MgO (Fm-3m), Zr on Mg's site, charge 0, spin 1, about D4h symmetry, nucleus: O with 5 Mg at 2.02 to 2.14 Å and 1 Zr at 2.21 Å, 2.21 Å from the atom with the most spin, mean of 4 alike by r2SCAN on HSE06 geometries (remark: in a test radical the isotropic part was over 25% off the all-electron value) → a_iso(¹⁷O) -2.84 MHz, anisotropic ¹⁷O hyperfine coupling constant b (A∥ = a + 2b) -3.35 MHz
monoclinic hafnium oxide (P21/c, monoclinic), F-on-O substitution adjacent to a Nb-on-Hf substitution, charge +1, spin 1/2, on the O site with 3 Hf at a mean 2.08 Å, about C1 symmetry, nucleus: O with 1 Nb at 2.08 Å and 3 Hf at 2.17 to 2.28 Å, 2.08 Å from the atom with the most spin by DD-PBE0 on HSE06 geometries → a_iso(¹⁷O) 2.19 MHz, anisotropic ¹⁷O hyperfine coupling constant b (A∥ = a + 2b) -4.12 MHz, ¹⁷O nuclear quadrupole coupling e²Qq/h -1.63 MHz, N↑ − N↓ in the atom's Voronoi cell 0.031 electrons
HZO (Pc, monoclinic), W-on-Hf substitution adjacent to an O vacancy, polar orthorhombic phase, Hf and Zr in alternate (001) planes, charge +3, spin 1/2, on the O site with 2 Hf and 2 Zr at a mean 2.19 Å, about C1 symmetry, nucleus: O with 1 W at 1.98 Å and 2 Zr at 2.08 to 2.21 Å, 1.98 Å from the atom with the most spin by DD-PBE0 on HSE06 geometries → a_iso(¹⁷O) -2.48 MHz, anisotropic ¹⁷O hyperfine coupling constant b (A∥ = a + 2b) -8.43 MHz, N↑ − N↓ in the atom's Voronoi cell 0.062 electrons
monoclinic zirconia (P21/c, monoclinic), Si-on-Zr substitution adjacent to a Ti-on-Zr substitution, charge -1, spin 1/2, about C1 symmetry, nucleus: O with 1 Ti at 2.01 Å and 2 Zr at 2.08 to 2.12 Å, 2.01 Å from the atom with the most spin by PBEsol on HSE06 geometries → a_iso(¹⁷O) 4.80 MHz, anisotropic ¹⁷O hyperfine coupling constant b (A∥ = a + 2b) -1.98 MHz, ¹⁷O nuclear quadrupole coupling e²Qq/h -1.15 MHz, N↑ − N↓ in the atom's Voronoi cell 0.010 electrons
anatase TiO2 (I41/amd), N on O's site next to N on O's site, charge -1, spin 1/2, about C1 symmetry, nucleus: O with 3 Ti at 1.93 to 1.99 Å, 2.76 Å from the atom with the most spin by r2SCAN on HSE06 geometries (remark: this charge is never the stable one; in a test radical the isotropic part was over 25% off the all-electron value) → a_iso(¹⁷O) -10.7 MHz, anisotropic ¹⁷O hyperfine coupling constant b (A∥ = a + 2b) -5.63 MHz
hexagonal lanthanum oxide, N-on-O substitution adjacent to a Si-on-La substitution, charge +3, spin 1/2, on the O site with 4 La at a mean 2.39 Å, about C1 symmetry, nucleus: O with 1 N at 1.36 Å and 4 La at 2.71 to 3.03 Å, 1.36 Å from the atom with the most spin by PBEsol on HSE06 geometries → a_iso(¹⁷O) -12.7 MHz, anisotropic ¹⁷O hyperfine coupling constant b (A∥ = a + 2b) -47.0 MHz, ¹⁷O nuclear quadrupole coupling e²Qq/h -10.6 MHz, N↑ − N↓ in the atom's Voronoi cell 0.286 electrons
tetragonal strontium titanate (I4/mcm, tetragonal), Co-on-Ti substitution, charge 0, spin 1/2, about C1 symmetry, nucleus: O with 1 Ti at 1.93 Å, 1 Co at 1.94 Å and 4 Sr at 2.66 to 2.78 Å, 1.94 Å from the atom with the most spin by DD-PBE0 on HSE06 geometries (remark: some of the distortion may be the host's own) → a_iso(¹⁷O) -2.64 MHz, anisotropic ¹⁷O hyperfine coupling constant b (A∥ = a + 2b) -4.83 MHz, ¹⁷O nuclear quadrupole coupling e²Qq/h -4.98 MHz, N↑ − N↓ in the atom's Voronoi cell 0.011 electrons
corundum (alumina), C-on-O substitution adjacent to a Zr-on-Al substitution, charge 0, spin 1/2, about C1 symmetry, nucleus: O with 4 Al at 1.85 to 2.01 Å, 2.66 Å from the atom with the most spin by PBEsol on HSE06 geometries → a_iso(¹⁷O) -13.5 MHz, anisotropic ¹⁷O hyperfine coupling constant b (A∥ = a + 2b) -6.89 MHz, ¹⁷O nuclear quadrupole coupling e²Qq/h 2.41 MHz, N↑ − N↓ in the atom's Voronoi cell 0.043 electrons